amorphous In-Ga-Zn-O (In:Ga:Zn = 1:2:1), O atom (bonded to 2 Ga and 1 Zn at 1.86 to 2.02 Å), pristine, quenched model 7 | LAK on r2SCAN geometries (remark: such values missed their lab check; a learned potential made the glass; the sign means little, as η is near 1) | ¹⁷O NMR quadrupolar coupling parameter C_Q: 3.33 MHz
layered hexagonal AlN co-doped with 12.5 cat% Sr and 12.5 cat% Zr, held flat, zero pressure, one Al36Sr6Zr6N48 SQS | r2SCAN+rVV10 (remark: not checked against measurements) | relative energy (wurtzite phase = 0): 208.1 meV per formula unit
dimethylamine on a pristine GaSb(110) surface, coverage 0.63 × 10¹⁴ cm⁻², molecular state | r2SCAN+rVV10 (remark: this method missed its lab check) | adsorption energy (negative if bound): -1.40 eV
Si(100)-(2×1):H,OH with one of each on every dimer and all OH along the same edge of the row, O atom (in a molecule with no bond to the surface; bonded to H and S; donating an H bond to O) of intact adsorbed MeSO3H, adsorption density 0.85 nm⁻² | r2SCAN on r2SCAN+rVV10 geometries (remark: the surface is metastable, as it has a lower form; at best metastable, as a reacted form is lower) | Bader charge on O in the ground state: -1.33 e | atoms-in-molecules (AIM) charge on O with the core vacancy present and its charge counted: -0.76 e | core-hole-induced increase in the adsorbate's Bader electron count (overestimates CT): 0.13
Si–H oxidation reaction between SiF3-H and H2SO5 in water, stepwise oxidation mechanism, with 3 additional explicit waters, etchant as a preformed complex at 1 M | PBE0-D3(BJ)/SMD//B3LYP-D4 (remark: this method missed its lab check; the change with temperature is unreliable) | log10 of the Eyring rate constant per bond (s⁻¹) at 80 °C and 1 M preassociated etchant: -0.9 | log10 of the Eyring rate constant per bond (s⁻¹) at 130 °C and 1 M preassociated etchant: -0.3
clean TiN(100), band of the rock of CH3 bonded to Si (the highest in wavenumber of 3 such; 3 modes per cell) at the reacting site after the step SiMe3Cl → SiMe3* + Cl*, in-plane cell area of 1.2 nm² | DFT (PBEsol) (remark: not checked against measurements; the product may have lower forms) | per-cell infrared absorption intensity for light polarized normal to the surface: 72 km/mol
amorphous In-Ga-Zn-O (In:Ga:Zn = 2:1:3), In atom (neighbours O at 2.05, 2.17, 2.20, 2.22 and 2.26 Å; nearest metal Zn at 3.29 Å; 2.57 Å from the defect) at interstitial H (charge +1; as a hydroxyl; nearest metals In at 2.5 Å, In at 2.6 Å, Ga at 2.6 Å, Zn at 2.7 Å and In at 2.7 Å) | HSE06 ΔSCF on r2SCAN geometries (remark: not checked against measurements; a learned potential made the glass; without the cell's charged background, about 0.2 eV higher per unit of positive charge) | core-electron binding energy shift ΔCEBE of In 3d from the In mean in the defect-free film: 0.37 eV
reaction Ru(PhEt)* → Ru(cyclo[C(CHCH3)CHCHCHCHCH])* + H* on Ru(0001), PhEt: ethylbenzene | harmonic transition-state theory on RPBE//rev-vdW-DF2 (remark: an adsorbate's ring lies on the surface, and has nearly left its metal) | log10 k_b (s⁻¹ per site, unit coverages) at 300 °C: 7.1
polar Pca2₁ phase of HfO2 with 6.25 cat.% Y and 3.12 cat.% W, zero pressure, one Hf29Y2WO64 SQS | DFT-LDA | mean static relative permittivity at constant strain: 21.8 | ε_a at fixed strain (static, long axis): 19.5 | ε_22(0), electronic plus ionic, at fixed strain: 24.3 | static dielectric tensor component ε_33 at fixed strain, with 3 along the polar axis c: 21.6
amorphous In-Zn mixed oxide with a molar In-to-Zn ratio of 5:1, O atom (bonded to 2 In and 1 Zn; 2.81 Å from the defect) at an O vacancy (charge 0; the missing O was bonded to 3 In; nearest metals In at 1.8 Å, In at 1.9 Å, In at 2.2 Å, Zn at 3.4 Å and Zn at 3.5 Å) | HSE06 on r2SCAN geometries (remark: such values missed their lab check; a learned potential made the glass; it may ionize in a larger cell; includes a lasting rearrangement of the glass) | ¹⁷O NMR quadrupolar coupling parameter C_Q: 4.50 MHz
a C dangling bond (backed by three Si) with added Br near the interface of SiO2 on the polar faces of 4H-SiC, 1.0 Å into the 4H-SiC from interface 2, the C face, (000-1), of 4H-SiC against SiO2 | r2SCAN meta-GGA (remark: one site in one model; the site was built around H, so may be tight; a lower structure may be missing; not checked against measurements) | Br binding energy at fixed charge state q = 0 (free-atom reference, positive = bound): 0.64 eV | binding energy with respect to free atomic bromine (positive when bound) for E_F at the valence band edge of 4H-SiC: 0.64 eV | E_b vs. free Br atom (E_F = E_v + E_g/2 in 4H-SiC, > 0 if bound): 0.64 eV | energy released on binding a free Br atom with the Fermi level at the bottom of the 4H-SiC conduction band: -0.60 eV
reactant complex of the gas-phase protolysis MgCp2 + CH3OH → Mg(CH3O)Cp + CpH, total electron spin 0 | PW6B95-D3(BJ)//ωB97X-D3(BJ) (remark: not checked against measurements) | enthalpy minus the summed enthalpies of the isolated reactants, all at 298 K: -32.6 kJ/mol
4H-SiC (space group P63mc), O on C's site next to S on C's site, 4H polytype, charge +1, spin 1/2, on the hexagonal site of C and the hexagonal site of C, about C1 symmetry | HSE06 hybrid DFT (remark: probably depends on the cell's size; sensitive to the k-mesh) | total net spin on carbon atoms: 0.23 electrons | total net spin on oxygen atoms: 0.03 electrons | total net spin on sulfur atoms: 0.03 electrons | total net spin on silicon atoms: 0.72 electrons
2H-WSe2 (space group P63/mmc), Mo on W's site next to P on Se's site, 2H polytype, at the measured lattice, charge -1, Cs symmetry, local vibrational mode: the 3rd highest of 4 | RPBE | mode frequency (harmonic): 330 cm-1
monoclinic ZnGaInO4 (space group P2/m), W–Sn complex (W_In–Sn_In), with cation order, pair on In (6×O, ⟨d⟩ = 2.19 Å) and In (6×O, ⟨d⟩ = 2.19 Å), m = 1 μB (q = +3), 2 μB (q = +2), metastable structure for q = +3 | DD-r2SCAN (remark: the pair isn't bound at some charges) | total mass-weighted distortion ΔQ (+3/+2): 2.36 amu^½ Å | maximum atomic displacement between charge states +3 and +2: 0.16 Å
Ge dangling bond bonded to two Si atoms and one Ge atom near the interface between SiO2 and fully relaxed Si0.75Ge0.25(001), 1.4 Å into the Si0.75Ge0.25 from interface 1, total charge 0, reaction: Ge• + H2O → Ge-OH + H | HSE06 hybrid DFT (remark: one path at one site in one model; the bonds that change differ from those named; the released atom ends up bonded, not free; not checked against measurements) | relative energy of the initial state (zero: separated neutral dangling bond and H2O gas molecule): 0.30 eV
LiF(100), ligand transfer F* + B(NMe2)3 → NMe2* + BF(NMe2)2, which hands NMe2 to a top Li atom (originally bonded to 5 F), 1.18 nm² cell | r2SCAN+rVV10 | zero-point correction to the adsorption energy before reaction: -0.01 eV
cubic C (space group Fd-3m), substitutional Zr atom, charge +1, spin 1/2, about Cs symmetry, nucleus: Zr with 12 C at 1.90 to 2.65 Å, part of the defect, 1.9 Å from the atom with the most spin | DD-PBE0 on HSE06 geometries | C_Q(⁹¹Zr): 31.6 MHz | Voronoi atomic spin population ρ: 0.167 electrons
amorphous Ga-Zn mixed oxide with a molar Ga-to-Zn ratio of 2:1, Ga atom (bonded to 4 O; to 5 O without the defect; 2.16 Å from the defect) at an O vacancy (charge 0; the missing O was bonded to 3 Ga; nearest metals Ga at 1.4 Å, Ga at 2.2 Å, Ga at 2.8 Å, Zn at 3.3 Å and Ga at 3.3 Å) | r2SCAN meta-GGA (remark: not checked against measurements; a learned potential made the glass; with the core hole its sign may differ) | initial-state Ga 1s core-level binding energy shift relative to the Ga average in the defect-free film: 0.37 eV | initial-state ΔBE(Ga 1s) vs. the same atom without the defect: 0.34 eV
Ti(OiPr)4 adsorbed on hydroxylated wurtzite ZnO(0001), with 5.6 bridging OH per nm², coverage 0.69 × 10¹⁴ cm⁻², molecular state | HSE06-D3//r2SCAN+rVV10 (remark: not checked against measurements; partly dissociated, with a bond stretched by over 18%; the slab has an unscreened polarization field; a bond of the surface opens) | adsorption energy (negative if bound): -2.79 eV
alpha-Al2O3 (space group R-3c), Ta substituting for Al, charge -3, spin 1/2, about C1 symmetry, nucleus: Al with 6 O at 1.86 to 2.07 Å, 3.59 Å from the atom with the most spin | r2SCAN on HSE06 geometries (remark: this charge is never the stable one) | ²⁷Al C_Q: 4.38 MHz | Voronoi atomic spin population ρ: 0.002 electrons
pristine Rh(111), Cl atom (bonded to 3 Rh of the surface) of reacted SiHCl3 (split into Cl2Si (on Rh), H (on Rh) and Cl (on Rh)), adsorption density 1.01 nm⁻² | r2SCAN on r2SCAN+rVV10 geometries (remark: other products may be lower) | Bader charge on Cl in the ground state: -0.40 e | atoms-in-molecules (AIM) charge on Cl with the core vacancy present and its charge counted: -0.01 e | core-hole-induced increase in the adsorbate's Bader electron count (overestimates CT): 0.66
zinc-blende CdTe (space group F-43m), B on Cd's site | DD-RSH-CAM + a hydrogenic model with r2SCAN's band mass (remark: spin-orbit coupling matters here, and is left out; this method missed its lab check) | trap level E_t − E_v (1+/0): 1.95 eV | donor ionization energy (1+/0): 0.01 eV
bare Mo(110), N atom (in C8H20N2Si; bonded to 2 C and Si, and to Mo of the surface) of reacted SiH2(NEt2)2 (split into C8H21N2Si (on Mo) and H (on Mo)), coverage 0.65 per nm² | RPBE ΔSCF on r2SCAN+rVV10 geometries (remark: not checked against measurements; other products may be lower) | core-level N 1s binding-energy shift (relative to N bonded to 2 C and Si in gaseous SiH2(NEt2)2, after adding the adsorbate-free surface's work function): -0.26 eV
the gas-phase reaction TiF(OMe)3 → Ti(OMe)3 + F | a collision-limit estimate on PBE0-D3(BJ) (remark: not checked against measurements) | log10 of an upper bound on the high-pressure rate constant in s⁻¹ at 200 °C: -42.9 | log10 of an upper bound on the high-pressure rate constant in s⁻¹ at 300 °C: -32.3 | log10 of an upper bound on the high-pressure rate constant in s⁻¹ at 400 °C: -24.8
gaseous CrCp(CO)(NO), name: carbonyl(cyclopentadienyl)(nitrosyl)chromium | ωB97X-D3(BJ) | Hirshfeld charge q(Cr): 0.37 e | cyclopentadienyl Hirshfeld charge q(Cp): -0.10 e | q_Hirshfeld(CO): 0.02 e | q_H(NO): -0.30 e | spin population (Hirshfeld) of the chromium atom: 2.77 | Hirshfeld spin on Cp: 0.12
bare RuO2(110), ordered monolayer of C6H6O (R-OH → RO* + H*, R = phenyl, H* on a surface anion), 5.1 molecules per nm², 2 per cell | rev-vdW-DF2 (remark: this kind of calculation missed its lab check; r2SCAN+rVV10's magnetism here may be an artefact; such tilts were far too large; without spin, though the layer may be magnetic) | tail tilt ⟨θ⟩ from the surface normal: 17 °
cubic Al3GaP4 (space group P-43m), Sn substituting for P, alloy with ordered site occupancies | HSE06 hybrid DFT (remark: not checked against measurements) | zero-phonon line (ZPL) for electron capture at q = 0: 1.24 eV | reorganization energy for electron capture by the q = 0 defect: 0.31 eV | mean energy of the phonons coupled to electron capture by a center of charge 0: 39 meV | lower bound on the electron–phonon coupling strength (Huang–Rhys S) for electron capture at defect charge 0: 7.8 | classical CC-diagram barrier to nonradiative electron trapping by a defect of charge 0: 0.71 eV | PL peak position for radiative electron capture by the 0 charge state: 0.94 eV
Ge-O acid-hydrolysis TS2 of the GeO2 cluster model Ge(OH)3-OGe(OH)3 with H3O⁺ in water, 6 further explicit waters, etchant at 1 mol/L, associative path; at this point: H transfer | B3LYP-D4/C-PCM | Ge(central)–O(leaving) bond length: 1.905 Å | magnitude of the imaginary wavenumber: 574 cm-1
low-cristobalite SiO2(101) surface with 4.9 Cl per 100 Å², etch step (*O)SiCl3 + HF(g) → *OH + SiCl3F(g) (HF breaking the last Si-O back bond; once the site has reacted with 2 HCl), simulation cell of 1.63 nm² | transition-state theory on HSE06-D3(BJ)//r2SCAN+rVV10 with a CCSD(T) cluster correction (remark: r2SCAN+rVV10 missed its lab check on barriers) | log10 of the reaction rate per free site in s⁻¹ from the gas phase at 1 Torr and 25 °C: -10.5 | log10 of the reaction rate per free site in s⁻¹ from the gas phase at 1 Torr and 250 °C: -5.1 | log10 of the reaction rate per free site in s⁻¹ from the gas phase at 1 Torr and 600 °C: -2.1 | log10 of the rate constant in s⁻¹ for passage from the adsorbed state through the TS at 25 °C: -2.9
amorphous In-Ga-Zn-O (In:Ga:Zn = 1:4:1), Zn atom (bonded to 4 O; 2.39 Å from the defect) at interstitial H (charge +1; as a hydroxyl; nearest metals Zn at 2.4 Å, Ga at 2.6 Å, In at 2.7 Å, Ga at 2.9 Å and Ga at 3.3 Å) | r2SCAN meta-GGA (remark: not checked against measurements; a learned potential made the glass; without the cell's charged background, about 0.2 eV higher per unit of positive charge; with the core hole its sign may differ) | initial-state Zn 1s core-level binding energy shift relative to the Zn average in the defect-free film: -0.21 eV | initial-state ΔBE(Zn 1s) vs. the same atom without the defect: 0.17 eV
cubic MgO (space group Fm-3m), vacancy–B complex (v_Mg–B_Mg), charge 0, spin 1/2, about Cs symmetry, nucleus: O with 5 Mg at 2.02 to 2.07 Å, 3.06 Å from the atom with the most spin, mean of 2 alike | r2SCAN on HSE06 geometries (remark: HSE06, which gave the structure, may spread the hole too far; in a test radical the isotropic part was over 25% off the all-electron value) | isotropic part of the ¹⁷O hyperfine tensor: -8.12 MHz | ¹⁷O anisotropic HFCC A_aniso (A∥ = A_iso + 2A_aniso): -10.9 MHz